DFT results

- low quartz (O2Si), nearest-neighbor H_{i}–P_{Si} pair, charge -1, spin 1/2, about C1 symmetry, nucleus: O with 1 Si at 1.59 Å and 1 P at 1.77 Å, 1.77 Å from the atom with the most spin: DD-PBE0 on HSE06 geometries (remark: this charge is never the stable one) isotropic ¹⁷O hyperfine coupling a -92.8 MHz, axial ¹⁷O hyperfine coupling b (A∥ = a + 2b) -14.8 MHz, quadrupole coupling eQVzz/h of ¹⁷O -6.89 MHz, net spin on the atom (in its Voronoi cell) 0.100 electrons
- low-density non-crystalline InGaZnO4 (mass density 5.53 g/cm³), In atom (bonded to 4 O and 1 H; to 5 O without the defect; 2.35 Å from the defect) at an O vacancy holding one H (charge +1; as H on metal; the missing O was bonded to 1 In, 2 Ga and 1 Zn; nearest metals Ga at 1.7 Å, In at 2.5 Å, Ga at 2.6 Å, Zn at 2.7 Å and Ga at 3.4 Å): r2SCAN meta-GGA (remark: such values missed their lab check, which had only other elements; a learned potential made the glass) quadrupole coupling C_Q of ¹¹⁵In -234 MHz, field-gradient asymmetry η 0.24
- amorphous multicomponent oxide with In, Ga and Zn cations in a mole ratio of 3:1:2, O atom (bonded to 2 In and 2 Zn; 3.89 Å from the defect) at an O vacancy holding one H (charge +1; as H on metal; the missing O was bonded to 1 In and 3 Zn; nearest metals Zn at 2.0 Å, In at 2.1 Å, Zn at 2.4 Å, Zn at 2.5 Å and Zn at 3.4 Å): HSE06 on r2SCAN geometries (remark: such values missed their lab check; a learned potential made the glass) quadrupole coupling C_Q of ¹⁷O 3.22 MHz
- gaseous YO, name: yttrium monoxide: ωB97M-V//ωB97X-D3(BJ) Y 5s share of the orbital emptied by vertical ionization 85 %, share of the orbital emptied by vertical ionization that lies outside the free atoms' occupied shells 11 %, root-mean-square radius of the orbital emptied by vertical ionization 2.2 Å
- the gas-phase dissociative ionization e⁻ + SiF3(OtBu) → SiF3 + OtBu⁺ (rearranged) + 2 e⁻: PBE0-D3(BJ)//ωB97X-D3(BJ) (remark: not checked against measurements) thermochemical threshold energy at 0 K 11.13 eV
- gas-phase reaction e + InH2I → InH2 + I⁺ + 2e: PBE0-D3(BJ)//ωB97X-D3(BJ) (remark: not checked against measurements) thermochemical threshold energy at 0 K 13.42 eV
- 3-atom Pt cluster on bare NiSi(010), in the setting Pnma, whose b is the shortest axis, lowest-energy isomer located, incl. any surface reaction: r2SCAN+rVV10 (remark: this method missed its lab check; may include a change of the surface itself; it reacts with the surface, and a lower structure may well be missing; the thin slab distorts; the surface is metastable, as it has a lower form) binding energy per atom against isolated adatoms (positive if bound) 0.17 eV, energy per atom relative to the bulk metal -1.17 eV, binding energy per atom against free atoms (positive if bound) 7.28 eV
- GaAs (F-43m), ordered alloy with B on 1 of 8 Ga sites, neutral Ga7BAs8 cell of symmetry F-43m, in shear on (111) along [11-2], other stresses relaxed: RPBE true shear stress (at 1.4% shear strain) 0.50 GPa, true shear stress (at 3.5% shear strain) 1.20 GPa, true shear stress (at 7% shear strain) 2.26 GPa, true shear stress (at 10.5% shear strain) 3.16 GPa, true shear stress (at 14% shear strain) 3.91 GPa, true shear stress (at 17.5% shear strain) 4.50 GPa